PET-MAD-S 1.6 (machine-learned potential) gives WSiC2 in P63mc a mean atomic volume of 11.4 Å^3/atom.
r²SCAN+D3(BJ) gives In substituting for Cd in CdCl2 in P-4m2 (1 in 8) a total spin moment per cell of 1 Bohr magnetons and a maximum spin magnetic moment on a single atom of 0.251 Bohr magnetons.
r²SCAN+rVV10 predicts that an ultrathin sheet of PbO in P4/nmm (2 layers thick) has a cleavage energy E_cl of 0.38 J/m².
rev-vdW-DF2 gives an ultrathin sheet of ordered Sn0.5Ge0.5Se0.5Te0.5 in Pm (2 layers thick) (remark: doubtful) a CBM depth below vacuum of 4.89 eV.
r2SCAN predicts that CdPt6Li in P4/mmm has a N(E) within ~0.4 eV of E_F of 0.687 states/eV per atom.
PBEsol predicts that a neutral Se-on-Mo antisite in TaMoSe4 in P-6m2 (24-atom cell) has a N(E) within ~0.4 eV of E_F of 0.536 states/eV per atom.
SevenNet-0 (machine-learned potential) predicts that the (11-20) surface of Al2CuAg in R3m (4.3 Å thick film) has an E_surf of 1.03 J/m².
r²SCAN+D4 gives a neutral Al vacancy (site 2 of 2) in dhcp Al in P63/mmc (48-atom cell) a N(E) within ~0.4 eV of E_F of 0.353 states/eV per atom.
PBE gives the (010) surface of ordered In0.25Ga0.75As in Cm (6.2 Å thick film) a mean nearest-neighbour distance of 2.496 Å, a geometric slab thickness excluding atomic radii of 4.753 Å and a closest atom–atom distance of 2.443 Å.
r2SCAN predicts that an As dopant on a Ge site (As_Ge) in IrMn2Ge in F-43m (substitution level 1/8) has a N(E) within ~0.4 eV of E_F of 0.818 states/eV per atom, a degree of spin polarisation around E_F of -37.66 %, a total spin moment per cell of 54.49 Bohr magnetons and a maximum spin magnetic moment on a single atom of 3.348 Bohr magnetons.
PBE gives a neutral B interstitial (B_i) in Mo2Hf2C3 in R3m (28-atom cell, chemical potentials of the pure elements) a formation energy E_f of 0.39 eV.
PBEsol predicts that the (11-20) surface of SnNiAuIn in P3m1 (4.1 Å thick film) has a mean nearest-neighbour distance of 2.541 Å, a geometric slab thickness excluding atomic radii of 2.970 Å and a closest atom–atom distance of 2.527 Å.